Simulation summary

DFT (PBE) predicts that LiAlSn2P4 (space group I-4) has a unit cell dimension a of 5.707 Å, a c of 11.53 Å, a crystal density of 3.494 g cm⁻³, an average nearest-neighbor distance ⟨d_NN⟩ of 2.442 Å, a shortest Al–X distance (X in the first shell) of 2.403 Å and a distance from Al to its farthest first-shell neighbor of 2.403 Å.
DFT (PBE) gives B2AsSb (space group P-4m2) (-1% biaxial strain in the (001) plane) a unit cell dimension a of 3.525 Å, a c of 5.085 Å, a crystal density of 5.736 g cm⁻³, an average nearest-neighbor distance ⟨d_NN⟩ of 2.145 Å, a shortest Sb–X distance (X in the first shell) of 2.236 Å and a distance from Sb to its farthest first-shell neighbor of 2.236 Å.
DFT (PBEsol) predicts that Be4ReGa (space group F-43m) (uniaxial strain ∥ [111]: +1%) has a unit cell dimension a of 6.173 Å, a crystal density of 8.246 g cm⁻³, an average nearest-neighbor distance ⟨d_NN⟩ of 2.264 Å, a shortest Re–X distance (X in the first shell) of 2.541 Å, a distance from Re to its farthest first-shell neighbor of 2.673 Å and an average lateral strain of -0.429 %.
DFT (PBEsol) predicts that ordered Cs0.5Rb0.5Cl (space group P-3m1) ((0001) plane strained biaxially by +3%) has a unit cell dimension a of 4.762 Å, a c of 8.018 Å, a crystal density of 3.050 g cm⁻³, an average nearest-neighbor distance ⟨d_NN⟩ of 3.373 Å, a shortest Rb–X distance (X in the first shell) of 3.342 Å and a distance from Rb to its farthest first-shell neighbor of 3.342 Å.
DFT (PBEsol) gives GaAlAsP (space group Pm) (uniaxial strain ∥ [010]: -1.5%) a unit cell dimension a of 5.600 Å, a unit-cell parameter b of 3.874 Å, a c of 7.868 Å, a crystal density of 3.942 g cm⁻³, an average nearest-neighbor distance ⟨d_NN⟩ of 2.385 Å and a shortest As–X distance (X in the first shell) of 2.424 Å.
PBE+U gives Sr6MnNb2O12 (space group C2/m) a unit cell dimension a of 17.23 Å, a unit-cell parameter b of 5.762 Å, a c of 7.032 Å and a conventional unit-cell parameter β of 113.9 degrees.
DFT (r2SCAN) predicts that In2ScAlN4 (space group Cm) (uniaxial strain ∥ [100]: -2%) has a unit cell dimension a of 12.21 Å, a unit-cell parameter b of 3.431 Å, a c of 5.925 Å, a crystal density of 5.373 g cm⁻³, an average nearest-neighbor distance ⟨d_NN⟩ of 2.005 Å and a shortest Sc–X distance (X in the first shell) of 2.047 Å.
DFT (r2SCAN) predicts that Zr5TaC4 (space group P3m1) (under 3 GPa pressure) has a unit cell dimension a of 3.279 Å, a c of 16.24 Å, a crystal density of 7.523 g cm⁻³, an average nearest-neighbor distance ⟨d_NN⟩ of 2.241 Å, a shortest Zr–X distance (X in the first shell) of 2.229 Å and a distance from Zr to its farthest first-shell neighbor of 2.395 Å.
DFT (PBE) predicts that Li2Ca2SbAs (space group Pmm2) (uniaxial strain ∥ [100]: -2.4%) has a unit cell dimension a of 4.091 Å, a unit-cell parameter b of 4.454 Å, a c of 7.725 Å, a crystal density of 3.429 g cm⁻³, an average nearest-neighbor distance ⟨d_NN⟩ of 2.741 Å and a shortest Ca–X distance (X in the first shell) of 3.144 Å.
DFT (PBE) gives Ba2ZrTiO6 (space group P4/mmm) a unit cell dimension a of 4.153 Å, a c of 8.235 Å, a crystal density of 5.960 g cm⁻³, an average nearest-neighbor distance ⟨d_NN⟩ of 2.200 Å, a shortest Ba–X distance (X in the first shell) of 2.863 Å and a distance from Ba to its farthest first-shell neighbor of 2.986 Å.
DFT (r2SCAN) gives ZrO2 (zirconium oxide) (space group Pnma) a unit cell dimension a of 6.515 Å, a unit-cell parameter b of 4.020 Å, a c of 9.725 Å, a crystal density of 3.213 g cm⁻³, an average nearest-neighbor distance ⟨d_NN⟩ of 1.999 Å and a minimum distance from Zr to any other atom of 1.955 Å. Experiment gives ZrO2 (α, monoclinic, P21/c) a density of 5.68 g/cm³ (293 K).
rev-vdW-DF2 gives W3MoSe4Te4 (space group P3m1) a unit cell dimension a of 3.416 Å, a c of 27.21 Å, a crystal density of 8.896 g cm⁻³ and an average nearest-neighbor distance ⟨d_NN⟩ of 2.629 Å.
PBE+D3(BJ) predicts that AlB2N2P (space group Cm) has a unit cell dimension a of 10.82 Å, a unit-cell parameter b of 2.903 Å, a c of 4.847 Å, a crystal density of 2.367 g cm⁻³, an average nearest-neighbor distance ⟨d_NN⟩ of 1.591 Å and a conventional unit-cell parameter β of 97.52 degrees.
DFT (PBEsol) gives TbCuIn (space group P-62m) ((0001) plane strained biaxially by -0.75%) a unit cell dimension a of 7.298 Å, a c of 3.962 Å, a crystal density of 9.194 g cm⁻³, an average nearest-neighbor distance ⟨d_NN⟩ of 2.806 Å, a shortest In–X distance (X in the first shell) of 2.705 Å and a distance from In to its farthest first-shell neighbor of 3.295 Å.
PBE+D3(BJ) predicts that Au3Ag4In5 (space group P3m1) ((0001) plane strained biaxially by +1%) has a unit cell dimension a of 3.117 Å, a c of 29.11 Å, a crystal density of 10.82 g cm⁻³, an average nearest-neighbor distance ⟨d_NN⟩ of 2.927 Å, a shortest Ag–X distance (X in the first shell) of 2.832 Å and a distance from Ag to its farthest first-shell neighbor of 3.117 Å.
DFT (PBEsol) gives LaBi2 (space group Cmce) a unit cell dimension a of 6.552 Å, a unit-cell parameter b of 6.451 Å, a c of 18.05 Å, a crystal density of 9.694 g cm⁻³ and an average nearest-neighbor distance ⟨d_NN⟩ of 3.193 Å.